Calculated properties

crystal; space group; case; method; remark; result
Ba1 O6 Te1 Zr1; P-31c; -; r²SCAN; -; "density 5.16 g/cm³; energy above competing phases 11 meV/atom; cohesive energy 5.53 eV/atom"
C3 Hf4 Ru12; P4/mmm; -; r²SCAN; the magnetic order is undecided; "largest atomic moment 0.28 μB; magnetisation 0.00 T; size of the spin polarisation at Fermi level 0.00 %; lead of parallel spins over the best other order -1 meV per magnetic atom"
Aurivillius-phase SrBi2Ta2O9; Cmc2_1; calcium-for-bismuth substitution; the study of a defect (r2SCAN, against HSE06's band edges); -; defect's formation energy in mid-gap, under the growth that favours it 0.64 eV
In1 O1 Pr3; Pm-3m; (1 0 0) face, slab: large; RPBE; -; adsorption energy of N by RPBE -1.90 eV
Br1 Ho1 Se1; Pmmn; native bromine interstitial; the study of a defect in DD-RSH-CAM (with r2SCAN+rVV10's lattice and size correction); 4f levels left out; "defect's donor level by DD-RSH-CAM, below the conduction-band bottom 1.98 eV; defect's acceptor level by DD-RSH-CAM, above the valence-band top 1.87 eV"
Ba1 Ge12 Pt5; C2/m; -; r²SCAN; -; "elongation of the equilibrium shape 1.07; flatness of the equilibrium shape 1.125; share of the equilibrium shape on its main form of face 17 %; mean surface energy of the equilibrium shape 0.88 J/m²; formation energy of a 5 nm particle -0.261 eV per atom; sphericity of the equilibrium shape 0.95"
In1 La4 Mg3; Fmm2; spin-paired calculation; r²SCAN; -; "density 4.96 g/cm³; cohesive energy 3.17 eV/atom; states at Fermi level 0.977 per eV per atom"
Ca1 F4 Sr1; P4/mmm; -; r2SCAN+rVV10; -; formation energy -4.3 eV per atom
O3 Os1 Pb1; Fd-3m; (1 0 0) face; r2SCAN+rVV10; -; surface energy 1.4 J/m²
Ba1 Rh1 Sb2; Cmcm; -; r2SCAN+rVV10; -; surface energy of the lowest termination of the easiest face 0.65 J/m²
LiRhSi; P4/nmm; -; r²SCAN; -; "shear modulus 38 GPa; Young's modulus 97 GPa"
scheelite-type LaAsO4; -; -; HSE06; -; net magnetic moment 0.0 μB per atom
Mg2 Os1 Y3; P4/mmm; -; r²SCAN; -; volume 25 Å³ per atom
Tl2CdGeSe4; I-42m; -; the study of doping limits (r2SCAN+rVV10, against HSE06's band edges); -; "n-type doping limit below the conduction-band bottom 0.14 eV; p-type doping limit above the valence-band top -0.08 eV"
C3 In1 Nb4; P6_3/mmc; face: (1 0 0); r²SCAN; -; "mean surface energy of the equilibrium shape 2.12 J/m²; flatness of the equilibrium shape 1.02; elongation of the equilibrium shape 1; sphericity of the equilibrium shape 0.93; formation energy of a 5 nm particle -0.397 eV per atom; share of the equilibrium shape on {100} 1 %"
Co1 Fe6 Si1; P4/mmm; -; r2SCAN+rVV10; -; formation energy -0.2 eV per atom
Sm2(CN2)3; R-3c; -; r²SCAN; -; formation energy -0.9 eV per atom
Ca2 O3 Sr1; P-3m1; -; r²SCAN; -; "elongation of the equilibrium shape 1; flatness of the equilibrium shape 1; share of the equilibrium shape on its main form of face 100 %; mean surface energy of the equilibrium shape 0.69 J/m²; formation energy of a 5 nm particle -3.017 eV per atom; sphericity of the equilibrium shape 0.81"
Hf3 N5 Sc2; C2/m; (3 1 -2) face; r²SCAN; -; work function 1.9 eV
AgCd2AlTe4; I-42m; -; r2SCAN+rVV10; -; share of the equilibrium shape on {001} 6.8 %
In6 Li2 Na1; Immm; (1 0 1) face; r²SCAN; -; surface energy 0.4 J/m²
Hf1 Rh6 Sc5; Cmmm; -; r²SCAN; -; "density 8.46 g/cm³; energy above competing phases 0 meV/atom; cohesive energy 5.98 eV/atom; states at Fermi level 0.49 per eV per atom"
Ga2 Mn3 O8; C2/m; -; r²SCAN; -; formation energy -2.0 eV per atom
Sc3IrO6; R-3; interstitial F; r2SCAN, against HSE06's band edges; -; "defect's acceptor level, above the valence-band top 0.82 eV; defect's deepest level, from the nearer band edge 0.82 eV"
Cu2HgSnSe2S2; C2; -; HSE06+D3; -; calculated band gap 0.7 eV
Sb3 Si3 Zr10; P-62m; interstitial carbon; r²SCAN; -; "binding energy of one added C atom 2.44 eV; volume that one added C atom takes up -2.7 Å³; change of the cell's net moment with one C atom added 0.00 μB"
Hf1 In2 Zr9; P4/mmm; -; r²SCAN; -; calculated band gap 0.0 eV
Pd3Te2; Cmcm; (110) surface; RPBE; -; "adsorption energy of H by RPBE 0.02 eV; adsorption energy of CO by RPBE -0.539 eV; adsorption energy of H less that of CO by RPBE 0.56 eV"
O2 Pr2 Te1; I4/mmm; -; r²SCAN; -; bulk modulus 76 GPa
ScRhGe; Pnma; (101) surface; r²SCAN; -; work function 3.5 eV
Bi1 O3 Tl1; Pnma; -; rev-vdW-DF2; -; formation energy -1.0 eV per atom
Cr1 Ge1 Rh1; P-62m; -; r²SCAN; -; bulk modulus 161 GPa